DFT results

A 2D form of S3Br was studied in HSE06@PBE, where its calculated energy band gap equals 0.8 eV. Cd4S2SeTe in P3m1 was studied in DFT (r2SCAN) (remark: without LO-TO splitting), where its maximum zone-center phonon frequency (no LO-TO splitting) equals 287 cm^-1. Within SevenNet-0+D3(BJ) (machine-learned potential), SnGeSi2O8 in Cmm2 is found to have a Hill shear modulus of 130.9 GPa and an E_VRH of 330.4 GPa. A sheet of In3Al2GaSe4Te2 (+3% uniaxial strain along a shortest lattice vector, other dimensions held) was studied in PBE0@PBE, where its ionization energy equals 6.4 eV. Ru3Co2Ni in Cmmm was studied in PET-OMat-S (machine-learned potential), where its Hill shear modulus equals 124.6 GPa and its E_VRH equals 317.5 GPa. GeSi9C2 in Cm (+3% biaxial strain in the (010) plane) was studied in DFT (r2SCAN), where its volume per atom equals 17 Å3/atom. Sc2Mn2N3Cl3 in P-6m2 was studied in PET-OMat-S (machine-learned potential), where its volume per atom equals 16 Å3/atom. Within rigid-ion Morse (force field), SrAl2SnO6 in R32 is found to have a volume per atom of 11 Å3/atom. Within DFT-PBE, SnSi5C3Ge3 in P3m1 (+1% uniaxial strain along [0001], other dimensions held) is found to have an average nearest-neighbour interatomic distance of 2.090 angstrom, a minimum first-shell distance around C of 1.899 angstrom and a first-shell C bond distance (max.) of 2.143 angstrom. Ta5VN6 in P-6 (+0.5% uniaxial strain along [1-100]) was studied in DFT (r2SCAN), where its lattice parameter along the a axis equals 5.189 angstrom, its unit-cell parameter c equals 5.739 angstrom, its calculated density equals 12.94 g cm⁻³, its average nearest-neighbour interatomic distance equals 2.070 angstrom, its minimum first-shell distance around N equals 2.032 angstrom and its first-shell N bond distance (max.) equals 2.166 angstrom. Nb2S5 in I4/mmm was studied in SevenNet-0 (machine-learned potential), where its ΔE_f equals -0.6 eV per atom. Within DFT-PBE, a sheet of WSTe (remark: doubtful) is found to have an ionization energy of 4.3 eV.